First-principles data

Task: estimate the ωB97M-V//ωB97X-D3(BJ) result for the gas-phase dissociative ionization e⁻ + Mo(NtBu)H2 → MoH2⁺ (rearranged) + NtBu + 2 e⁻ (remark: not checked against measurements; unsure, as CCSD(T) disagrees).
Answer: minimum energy thermochemically required for the reaction at 0 K 11.38 eV

Q: What does transition-state theory on r2SCAN+rVV10 give for tricarbonyl(trimethylenemethane)ruthenium adsorbed on a full inhibitor layer of 3-hexyne (bound by hexyne → C6H9* + ½ H2; 3.4 per nm²) on clean Co(0001) (1.47 nm² cell, gas at 10 Pa) (remark: not checked against measurements; with estimated vibrations)?
A: The log10(θ) at adsorption-desorption equilibrium for the intact molecule, 250 °C, reactions ignored is -9.5.

Task: estimate the PBEsol ΔSCF on r2SCAN+rVV10 geometries result for a surface Si atom (bonded to 3 Si, and to Si of the adsorbate; 1.5 Å below the adsorbate-free surface's top heavy atom) beside reacted Si2H6 (split into SiH3 (on Si) and H4OSi (with OH from the slab, with no bond to the surface)) on OH- and H-passivated Si(100)-2×1 (one of each per dimer, OH lining one side of the row and H the other) (coverage 0.85 per nm²) (remark: its lab check passed, but had no case like this; other products may be lower).
Answer: Si 2p3/2 BE (vs. E_vac of the adsorbate-free surface, one-point calibration to experiment) 103.85 eV and Si 2p3/2 core-level shift with respect to the substrate line 0.14 eV

Q: What does RPBE on r2SCAN geometries give for Al on Si's site in WSi2 in I4/mmm (rich limits set by the pure elements or spontaneous vacancies, ignoring other compounds) (remark: not checked against measurements; may not be converged with the cell's size)?
A: The Al impurity formation energy in the W-rich limit, referenced to bulk Al is -0.52 eV and the Al impurity formation energy in the Si-rich limit, referenced to bulk Al is -0.07 eV.